One He atom in amorphous Sc2O3 (at one cell's lowest site, centred 2.48 Å from the nearest atom of the undisturbed glass, closest contact He to Sc 2.49 Å) was studied in rev-vdW-DF2 on r2SCAN+rVV10 geometries (remark: not checked against measurements; a learned potential made the glass), where its solution energy (from the free gas, negative if bound) equals 0.28 eV. Within r2SCAN + T-matrix and Boltzmann transport, W on Si's site in 3C-SiC (space group F-43m) (neutral, 2 unpaired electrons, 1e20 defects/cm³) (remark: this method missed its lab check; leaves out scattering by the defect's spin or reorientation) is found to have a lattice thermal conductivity at 200 K of 216 W/(m K), a lattice thermal conductivity at 400 K of 151 W/(m K) and a lattice thermal conductivity at 600 K of 114 W/(m K). A complex of hafnium-site tungsten and a hydrogen interstitial defect in monoclinic HfO2 (net spin 1 μB at charge 0 and 2 μB at charge -1) was studied in r²SCAN (remark: the host also self-traps holes; from an extrapolated curve; such barriers missed their lab check, and real ones can be far lower), where its classical capture barrier from the configuration-coordinate curves (hole capture at charge -1) equals 2.07 eV and its Marcus capture barrier (hole capture at charge -1) equals 1.65 eV. A complex of aluminum-site gallium and the oxygen self-interstitial in corundum (Al2O3) (charge -1, spin 1/2, about C1 symmetry, nucleus: O with 3 Al at 1.85 to 1.98 Å and 1 O at 1.86 Å, part of the defect and with the most spin) was studied in HSE (remark: this charge is never the stable one), where its principal ¹⁷O hyperfine value (smallest in size) equals 27.4 MHz, its principal ¹⁷O hyperfine value (middle in size) equals 28.0 MHz, its principal ¹⁷O hyperfine value (largest in size) equals -232 MHz and its core-polarization part of the isotropic ¹⁷O hyperfine coupling equals 73.6 MHz. Within r²SCAN, an In atom (with a share of the trapped electrons; neighbours O at 2.11, 2.19, 2.20 and 2.22 Å; nearest metal In at 2.96 Å; 1.9 Å from the defect) at an O vacancy (charge 0; the missing O was bonded to 4 In; nearest metals In at 1.8 Å, In at 1.9 Å, In at 1.9 Å, In at 3.6 Å and In at 3.7 Å) in amorphous oxide with a metal composition of In:Ga:Zn = 5:1:3 (remark: a learned potential made the glass) is found to have a gain of s electrons in the atom's sphere (relative to the same atom without the defect) of 0.07. Within r²SCAN, Os migration by the vacancy mechanism in Pd2Si (space group P-62m) (on Pd's site, paired with a vacancy of Pd) (remark: not checked against measurements) is found to have a solute-vacancy binding energy (positive if they attract) of 0.15 eV. Co on Mg's site in MgO (space group Fm-3m) (net spin 2 μB at charge +1 and 3 μB at charge 0, in a metastable form at charge +1) was studied in HSE (remark: a lower electronic state was found; such values missed their lab check), where its emission width at 0 K (electron capture at charge +1) equals 0.81 eV. A complex of nitrogen-site carbon and aluminum-site scandium in wurtzite AlN (space group P63mc) (charge +3, C1 symmetry, local vibrational mode: the only one, mainly a stretch of N-C) was studied in RPBE at r2SCAN's lattice, where its harmonic wavenumber equals 1118 cm-1. Within optB88-vdW//rev-vdW-DF2, Al(C2H5)2Cl adsorbed on the (110) facet of Al3Ti with Al as the terminating layer (remark: the same calculation in rev-vdW-DF2 missed its lab check on binding energies; some starts fell apart, so it may be short-lived) is found to have a harmonic free energy of adsorption at 10 Pa (200 °C) of 0.03 eV and a harmonic free energy of adsorption at 10 Pa (300 °C) of 0.30 eV. the reactant complex of the gas-phase reaction Hf(MeCp)2(CH3)2 + Si(OH)2(OSiH3)2 → Hf(OSi(OH)(OSiH3)2)(MeCp)2(CH3) + CH4 (singlet; second reactant: a molecular model of a geminal silanol; surface modeled: silica) was studied in ωB97X-D3(BJ), where its entropy at 298 K and 1 bar relative to the separated reactants equals -194.2 J/(mol K) and its total Hirshfeld charge on the first reactant's atoms equals 0.06 e. Within RPBE//rev-vdW-DF2, the reaction CH2* → CH* + H* on Al/Rh-terminated RhAl(110) precovered with 5.9 Al(CH3) per nm² (1.01 nm² cell) (remark: not checked against measurements; an adsorbed state may be short-lived) is found to have a reaction energy (each species adsorbed separately) of 0.64 eV. Within r2SCAN on r2SCAN+rVV10 geometries, a vacuum-separated ZrO2 (-111) slab containing 6 cation layers and constructed from the monoclinic structure (space group P21/c) (with 2 H2O taken up on each face, doped with 1 Al for Zr and 1 interstitial H per 44 Å² cell, dopants in the middle layers) (remark: not checked against measurements) is found to have a solution energy (taking up corundum and H2O and giving off monoclinic ZrO2) of 1.076 eV per Al. Within rev-vdW-DF2, adsorbed CH3O on Ru(10-15) bearing 2.2 preadsorbed trimethylenemethane (tmm) units per nm² (1.35 nm² cell, tmm: trimethylenemethane) (remark: this method missed its lab check on clean surfaces; the layer rearranges into a lower form than its reference; the search may have missed a lower arrangement of the layer) is found to have a formation energy (against CH4(g), H2O(g) and H2(g)) of 0.15 eV and a change in adsorption energy from the clean surface (positive if weaker) of 0.18 eV. The reaction N-SiH2(NEt2)* + NH2 → N-SiH2(NEtCHMe)* + NH3 (hydrogen abstraction by a radical; following N-H* + SiH2(NEt2)2 → N-SiH2(NEt2)* + HNEt2; the grafted Si is bonded to one NH of the surface) on β-Si3N4(0001) functionalized with 6.0 NH2 and 6.0 NH per square nanometer (1.50 nm² cell) was studied in transition-state theory on r2SCAN+rVV10 (remark: not checked against measurements), where its log10 of the rate of crossing the barrier in s⁻¹ (from the gas at 1 Torr, per free site, 200 °C) equals 4.9, its log10 of the rate of crossing the barrier in s⁻¹ (from the gas at 1 Torr, per free site, 300 °C) equals 4.8 and its log10 of the rate of crossing the barrier in s⁻¹ (from the gas at 1 Torr, per free site, 400 °C) equals 4.7. Zirconium-site technetium in monoclinic ZrO2 (space group P21/c) (net spin 3 μB at charge 0 and 2 μB at charge -1) was studied in HISS (remark: such values missed their lab check), where its relaxation energy (charge 0, from the geometry of charge -1) equals 0.93 eV, its Huang Rhys factor (charge 0, from the geometry of charge -1) equals 14, its effective phonon energy (charge 0, along the 0/-1 configuration coordinate) equals 60 meV, its relaxation energy (charge -1, from the geometry of charge 0) equals 0.92 eV, its Huang Rhys factor (charge -1, from the geometry of charge 0) equals 14 and its effective phonon energy (charge -1, along the 0/-1 configuration coordinate) equals 58 meV. polar Pca2₁ HfO2 containing La on 6.25% of cation sites together with compensating O-site vacancies on 1.56% of O sites ((001) film at -3% biaxial strain, one quasi-random Hf30La2O63 cell, uniform polarization reversal through the tetragonal structure) was studied in r²SCAN (remark: the same calculation in r2SCAN+rVV10 missed its lab check; the tetragonal structure is distorted; real films switch at far lower fields), where its intrinsic coercive field from the path's steepest slope (forward) equals 21.5 MV/cm and its intrinsic coercive field from the path's steepest slope (backward) equals 12.6 MV/cm. Reacted Mo(CO)6 (split into C5MoO5 (on Cu) and CO (on Cu)) on pristine Cu(100) (coverage 0.99 per nm²) was studied in r2SCAN on r2SCAN+rVV10 geometries (remark: other products may be lower), where its work function with the adsorbate equals 5.18 eV. A Zn atom (bonded to 4 O; 3.65 Å from the defect) at an O vacancy holding one H (charge +1; as H on metal; the missing O was bonded to 2 In and 2 Zn; nearest metals In at 1.8 Å, In at 2.1 Å, Zn at 2.4 Å, Zn at 2.7 Å and Zn at 2.9 Å) in amorphous In-Ga-Zn oxide (In:Ga:Zn = 5:1:6) was studied in HSE06 on r2SCAN geometries (remark: such values missed their lab check; a learned potential made the glass; includes a lasting rearrangement of the glass), where its quadrupole coupling C_Q of ⁶⁷Zn equals -21.4 MHz. Within HISS, O_i point defect near the interface of a-HfO2 on a-In3GaZn2O8 (4.3 Å into the amorphous In3GaZn2O8 from interface 2, bonded to 1 In + 2 O at charge +2, bonded to 3 In + 1 Zn at charge -2) (remark: one site in one model; a metastable level in HSE06; the glass itself may hold the carrier; includes a wider rearrangement of the stack; not converged with the cell's size; the same calculation in HSE06 missed its lab check) is found to have a transition level above valence band of amorphous In3GaZn2O8 (0/-1) of 2.29 eV. Within HSE06 on r2SCAN geometries, an O atom (bonded to 1 In and 3 Zn at 1.95 to 2.25 Å) in amorphous indium zinc oxide with an atomic In:Zn ratio of 1:5 (defect-free, quenched sample 3) (remark: such values missed their lab check; a learned potential made the glass) is found to have a quadrupole coupling C_Q of ¹⁷O of 3.90 MHz. Oxygen-site carbon in hexagonal La2O3 (net spin 2 μB at charge +2 and 1 μB at charge +1) was studied in r²SCAN (remark: one charge is never the lowest (negative U); the host also self-traps holes; such barriers missed their lab check, and real ones can be far lower), where its classical capture barrier from the configuration-coordinate curves (hole capture at charge +1) equals 0.53 eV and its Marcus capture barrier (hole capture at charge +1) equals 0.45 eV. Intact adsorbed ethylenediamine on hydroxylated α-cristobalite SiO2(101) (single silanols, 4.9 OH/nm²) (coverage 0.61 per nm²) was studied in r2SCAN on r2SCAN+rVV10 geometries, where its shift of the vacuum level by the adsorbate (relative to the adsorbate-free surface) equals -0.83 eV. Ni at the Σ5 (001) twist grain boundary in fcc Rh (substituting for Rh, 1.38 solute atoms per nm²) was studied in LDA + Landauer transport (remark: the same calculation in r2SCAN missed its lab check on pure metals' clean boundaries; what a magnetic solute adds depends strongly on the functional; the functionals differ on the solute's moment; may not be converged; its magnetic state is unsure), where its specific resistance added to the clean boundary's equals 0.017 fΩ m², its specific resistance equals 0.437 fΩ m², its mean electron reflection probability equals 50.9 % and its Landauer conductance per area equals 1.164 ×10¹⁵ S/m². layered hexagonal (held flat) Al0.75Sc0.25N with Si on 2.08% of the cation sites and C on 2.08% of the anion sites (stress-free, one quasi-random Al35Sc12SiCN47 cell) was studied in GGA-PBEsol (remark: not checked against measurements), where its energy relative to the wurtzite phase equals 88.2 meV per formula unit. Within rev-vdW-DF2 with HSE06 band edges, lanthanum-site gold in rhombohedral LaAlO3 (with the pure elements as reservoirs) (remark: not checked against measurements) is found to have a formation energy with Fermi level in mid gap of 9.55 eV and a most stable charge with Fermi level in mid gap of -2 e. Within r²SCAN, In_Si near the a-SiO2/a-InGaZnO4 interface (model 2) (3.0 Å into the amorphous SiO2 from interface 1, at a site bonded to 4 O) (remark: one site in one model; shallow levels aren't counted; a charge that is stable in HSE06 wasn't tried in r2SCAN) is found to have a stable charge across the gap of amorphous InGaZnO4 of -1 e. Within r2SCAN ΔSCF on r2SCAN+rVV10 geometries, a C atom (in C6H6N; bonded to H and 2 C; one of 5 alike) of the adsorbed product of the step OH* + aniline → NHPh* + H2O on hydroxylated β-Ga2O3(010), with 5.8 terminal OH and 5.8 bridging OH per nm² (coverage 0.73 per nm²) (remark: not checked against measurements; the product may have lower forms) is found to have a core-level C 1s binding-energy shift (relative to C bonded to H and 2 C in gaseous aniline, C-C 1.39 to 1.40 Å) of -1.17 eV, an initial-state part of the C 1s shift (relative to C bonded to H and 2 C in gaseous aniline, C-C 1.39 to 1.40 Å) of -0.06 eV and a final-state (screening) part of the C 1s shift (relative to C bonded to H and 2 C in gaseous aniline, C-C 1.39 to 1.40 Å) of -1.11 eV. the gas-phase protolysis Ti(CH3O)Br3 + CH3OH → Ti(CH3O)2Br2 + HBr was studied in r2SCAN-D4//ωB97X-D3(BJ) (remark: the same calculation in ωB97M-V missed its lab check on activation energies), where its activation enthalpy at 298 K (from separated reactants, singlet path) equals 4.2 kJ/mol. Within r²SCAN, a Zn atom (bonded to 4 O; 3.38 Å from the defect) at interstitial H (charge -1; as a hydroxyl; nearest metals Zn at 2.2 Å, Zn at 2.4 Å, Zn at 2.5 Å, Zn at 2.6 Å and Zn at 2.7 Å) in amorphous gallium zinc oxide with an atomic Ga:Zn ratio of 1:2 (remark: not checked against measurements; a learned potential made the glass; metals trap two of the electrons, and in HSE06 such forms are almost never as stable as charge +1; includes a lasting rearrangement of the glass; without the cell's charged background, about 0.2 eV higher per unit of positive charge; with the core hole its sign may differ) is found to have an initial-state Zn 1s binding-energy shift (relative to its element's mean in the defect-free film) of -0.53 eV and an initial-state Zn 1s binding-energy shift (relative to the same atom without the defect) of -0.31 eV. Within HISS, F at an O vacancy near the interface of SiO2 with Si-strained Si0.75Ge0.25(001) (0.3 Å into the Si0.75Ge0.25 from interface 1) (remark: one site in one model; a metastable level in HSE06; the same calculation in HSE06 missed its lab check) is found to have a transition level above valence band of Si0.75Ge0.25 (+1/0) of 0.95 eV and a transition level above valence band of Si0.75Ge0.25 (0/-1) of 1.00 eV. Within HSE06 on r2SCAN geometries, an O atom (bonded to 2 Ga and 1 Zn at 1.83 to 1.92 Å) in amorphous oxide with a metal composition of In:Ga:Zn = 2:3:1 (defect-free, quenched sample 4) (remark: such values missed their lab check; a learned potential made the glass) is found to have a quadrupole coupling C_Q of ¹⁷O of 4.89 MHz. the dissociation of adsorbed CH3 into adsorbed CH2 and H on Mo(321) with 7.2 preadsorbed CH3 per nm² (1.11 nm² cell) was studied in harmonic transition-state theory on rev-vdW-DF2 (remark: this method missed its lab check on clean surfaces' barriers; the search may have missed a lower arrangement of the layer), where its log10 of the forward rate constant in s⁻¹ (200 °C) equals 9.9, its log10 of the forward rate constant in s⁻¹ (300 °C) equals 10.5, its log10 of the forward rate constant in s⁻¹ (400 °C) equals 10.9 and its log10 of the backward rate constant in s⁻¹ (300 °C, per site at unit coverages) equals 4.8.